Simulation summary

1. TiV5 (space group C2/m), (110) surface, 14.5 Å film: PBEsol work function φ 3.94 eV
2. LaYAgZn (space group F-43m), (110) surface, 10.3 Å film: r²SCAN mean distance to the closest neighbouring atom 3.032 Å, slab thickness between the outermost nuclei 8.102 Å, smallest interatomic separation 2.987 Å
3. Eu1 F1 O1(0001) surface (space group #166), 6.4 Å film: r²SCAN net magnetic moment μ 2.00 μB per atom
4. Sc9Ga3O2 (space group P-3m1), Al substituting for Ga (site 2 of 2), 1 in 6: PET-MAD-S 1.6 (machine-learned potential) substitution energy 0.29 eV
5. Zn4SSe3 (space group Cm), neutral Se vacancy (site 2 of 3), 32-atom cell, from the pure elements: r2SCAN+rVV10 E_form 3.75 eV
6. ordered Cd₀.₂₅Zn₀.₂₅Hg₀.₅S₀.₂₅Te₀.₇₅ (space group #38): HSE06 volume 31.1 A^3/atom
7. Co8 Sc3 Zr1 (space group #160), Sc-site Cd (Cd_Sc) (next to 12 Co, 1 Sc and 3 Zr), 1 in 9: HSE06 density of states N(E) averaged over approximately EF ± 0.4 eV 0.442 states/eV per atom, spin polarisation near the Fermi level 2.50 %, net spin magnetisation per cell 36.31 μB, largest on-site spin moment 1.963 μB
8. Ge3 Si4 Sn7 (space group #8), Sn-site Al (Al_Sn) (site 3 of 7), 1 in 21: MS2 density of states N(E) averaged over approximately EF ± 0.4 eV 0.117 states/eV per atom
9. P2 Ru1 Sc6(10-10) surface (space group #189), 18.5 Å film: r²SCAN mean distance to the closest neighbouring atom 2.707 Å, slab thickness between the outermost nuclei 17.12 Å, smallest interatomic separation 2.596 Å
10. FeSO4 (space group Pmn21): r2SCAN+rVV10 (remark: not the ground state) largest on-site spin moment 3.570 μB [measured: FeSO4 (CrVO4 type, Cmcm): ordered moment = 4.1 μB (for Fe)]
11. Co2 Sb2 Sr1 (space group #139): PBEsol density of states N(E) averaged over approximately EF ± 0.2 eV 0.580 states/eV per atom, spin polarisation near the Fermi level 5.06 %, largest on-site spin moment 0.776 μB
12. HfTi7C2N2 (space group Pmm2): optB88-vdW density of states N(E) averaged over approximately EF ± 0.4 eV 0.610 states/eV per atom